Formula & Space group & Functional & Remark & E_f [eV/atom] \\
\hline
CaZnGe & P6_3/mmc, no. 194 & HSE06 & - & -0.56 \\
Ti3Co & Immm, no. 71 & HSE06 & - & -0.03 \\
LuNbAl4 & F-43m, no. 216 & r2SCAN-L & - & -0.45 \\
Co2TaSi2 & I4/mmm, no. 139 & AM05 & - & -0.60 \\
KTlS3 & Cmc2_1, no. 36 & r2SCAN+D4+SOC & - & -0.65 \\
SiGe8C & R3m, no. 160 & PET-OMAD-S (machine-learned potential) & - & 0.26 \\
RuGe2 & Pnnm, no. 58 & r2SCAN+rVV10 & doubtful: it includes the strain energy of another functional's geometry & -0.05 \\
WTiSi2 & P4mm, no. 99 & PET-OMAD-S (machine-learned potential) & - & -0.41 \\
CuAgGa2S2Se2 & P1 & AM05 & doubtful: it includes the strain energy of another functional's geometry & -0.45 \\
Al4BAs3Sb2 & Cm, no. 8 & HSE06 & - & -0.30 \\
Y2SeH4 & R-3m, no. 166 & r2SCAN & - & -1.13 \\
BaYZn4 & Immm & LDA & doubtful: it includes the strain energy of another functional's geometry & -0.20 \\
AgYS2 & I4_1/amd, no. 141 & AM05 & doubtful: it includes the strain energy of another functional's geometry & -1.25 \\
MgCu2SnTe3Se & Cm, no. 8 & PBEsol & - & -0.31 \\
Hf6NiAl2 & P-62m, no. 189 & WC & doubtful: it includes the strain energy of another functional's geometry & -0.34 \\
ScPd2Si2 & I4/mmm, no. 139 & vdW-DF-C09 & - & -0.84 \\
Zn3Hg3SeTe5 & Pmm2, no. 25 & r2SCAN & - & -0.39 \\
Ag3PS4 & Pmn2_1, no. 31 & r2SCAN & - & -0.29 \\
SrGa2P2 & R-3m, no. 166 & r2SCAN & - & -0.79 \\
Au3TeSe3Br & R3m, no. 160 & PET-OMat-S (machine-learned potential) & - & -0.03 \\
Cs3RbPd2H8 & P-4, no. 81 & SOGGA & doubtful: it includes the strain energy of another functional's geometry & -0.29 \\
Ta4As5P3 & P1 & optB88-vdW & doubtful: it includes the strain energy of another functional's geometry & -0.52 \\
ScSnSbTe4 & R3m & SCAN+rVV10 & - & -0.56 \\
InGeGaTe3 & P3m1, no. 156 & vdW-DF3-opt1 & - & -0.20 \\